Calculated properties

At the r²SCAN level, a neutral Al-site vacancy in tetragonal indium gallium aluminum antimonide In2GaAlSb4 (#115) (32-atom cell, chemical potentials of the pure elements) (remark: doubtful) shows an energy of formation of 2.42 eV.

According to r²SCAN+rVV10, a neutral Hf vacancy (11-fold site) in Hf6CuAs2 (P31m) (27-atom cell, from the pure elements) (remark: doubtful: it includes the strain energy of another functional's geometry) has an energy of formation of 3.18 eV.

According to HSE, neutral interstitial Li in rhombohedral K3CuC4N4 (#161) (24-atom cell, chemical potentials of the pure elements) has an energy of formation of 0.99 eV.

At the PET-OMat-S (machine-learned potential) level, neutral antisite Co on the Al sublattice (site 1 of 3) in tetragonal Nb-Co-Al compound NbCo4Al5 (#123) (40-atom cell, chemical potentials of the pure elements) shows an energy of formation of 1.76 eV.

According to PET-OMAD-S (machine-learned potential), a neutral Al vacancy in SrCa2Al (P4/mmm) (32-atom cell, from the pure elements) has an energy of formation of 0.57 eV.

According to SevenNet-0 (machine-learned potential), neutral antisite S on the Sn sublattice (site 1 of 2) in monoclinic titanium tin platinum sulfide TiSn2PtS8 (#10) (24-atom cell, chemical potentials of the pure elements) (remark: doubtful: it includes the strain energy of another functional's geometry) has an energy of formation of 2.71 eV.

According to MACE-MPA-0 (machine-learned potential), neutral antisite Al on the Ir sublattice in tetragonal Ir-Rh-Al compound IrRh4Al5 (#123) (40-atom cell, chemical potentials of the pure elements) has an energy of formation of 2.33 eV.

According to MACE-MPA-0 (machine-learned potential), neutral antisite Ru on the Rh sublattice in monoclinic Ru-Rh compound RuRh4 (#12) (30-atom simulation cell, Rh-rich chemical potentials) has an energy of formation of -0.01 eV.

At the GGA-PBEsol level, neutral antisite As on the Al sublattice (next to 1 N) in orthorhombic Al4NPAs2 (#25) (32-atom cell, chemical potentials of the pure elements) shows an energy of formation of 2.29 eV.

According to r²SCAN, a neutral Si-site vacancy (site 5 of 6) in monoclinic SnSi3C2Ge2 (#6) (32-atom cell, chemical potentials of the pure elements) has an energy of formation of 2.66 eV.

At the AM05 level, a neutral C-site vacancy in tetragonal Ge4SiC (#119) (30-atom cell, chemical potentials of the pure elements) (remark: doubtful: it includes the strain energy of another functional's geometry) shows an energy of formation of -1.18 eV.

At the GGA-PBEsol level, neutral antisite Ni on the Nb sublattice (14-fold site) in tetragonal Nb-Ni compound Nb3Ni2 (#139) (25-atom simulation cell, Nb-rich chemical potentials) shows an energy of formation of 0.38 eV.

According to GGA-PBEsol, a neutral As-site vacancy (site 1 of 3) in monoclinic Y6PAs5 (#12) (36-atom cell, chemical potentials of the pure elements) has an energy of formation of 3.26 eV.

At the r²SCAN+D4+SOC level, neutral antisite Se on the S sublattice (next to 4 Cd) in triclinic Cd4HgS2Se3 (#1) (30-atom cell, chemical potentials of the pure elements) (remark: doubtful: it includes the strain energy of another functional's geometry) shows an energy of formation of 0.18 eV.

At the vdW-DF2 level, a neutral Zr-site vacancy (site 3 of 4) in orthorhombic Zr4VC2N3 (#44) (30-atom cell, chemical potentials of the pure elements) (remark: doubtful: it includes the strain energy of another functional's geometry) shows an energy of formation of 2.60 eV.

According to GGA-PBEsol, a neutral La vacancy (site 2 of 2) in LaZnAl (Imm2) (24-atom cell, from the pure elements) has an energy of formation of 2.94 eV.

At the GGA-PBEsol level, a neutral Ni-site vacancy (4-fold site) in tetragonal Y-Co-Ni-Ga compound Y2CoNi3Ga4 (#115) (30-atom cell, chemical potentials of the pure elements) shows an energy of formation of 1.13 eV.

According to OFR2, a neutral Ta-site vacancy (site 3 of 3) in trigonal tantalum tungsten aluminum carbide Ta5WAl2C4 (#164) (48-atom cell, chemical potentials of the pure elements) (remark: doubtful: it includes the strain energy of another functional's geometry) has an energy of formation of 4.43 eV.

At the MACE-MPA-0 (machine-learned potential) level, a neutral Sc vacancy (site 4 of 5) in YSc5InN7 (Cm) (28-atom cell, from the pure elements) shows an energy of formation of 7.83 eV.

According to PET-MAD-S 1.6 (machine-learned potential), neutral interstitial C in monoclinic tantalum tungsten molybdenum silicide TaW2MoSi8 (#12) (36-atom cell, chemical potentials of the pure elements) has an energy of formation of 3.37 eV.

At the mBEEF level, a neutral B interstitial in Ga4BAs5 (I-4) (40-atom cell, from the pure elements) (remark: doubtful: it includes the strain energy of another functional's geometry) shows an energy of formation of 3.31 eV.

At the HSE level, neutral interstitial H in cubic yttrium silver palladium oxide YAgPd6O8 (#200) (32-atom cell, chemical potentials of the pure elements) (remark: doubtful: it includes the strain energy of another functional's geometry) shows an energy of formation of 1.27 eV.

At the BEEF-vdW level, a neutral Ag-on-Co antisite (next to 3 Ag, 8 Co and 1 Cu) in Co6AgCu (C2/m) (32-atom cell, from the pure elements) (remark: doubtful: it includes the strain energy of another functional's geometry) shows an energy of formation of 1.11 eV.

According to r²SCAN, a neutral vanadium-site vacancy in rhombohedral tantalum titanium vanadium carbide Ta3TiVC5 (#160) (40-atom cell, chemical potentials of the pure elements) has an energy of formation of 4.53 eV.